rSCAN predicts that ZrRu4Zn2Ge (P4/mmm) has an electronic density of states near the Fermi level (within about 0.2 eV) of 0.905 states/eV per atom.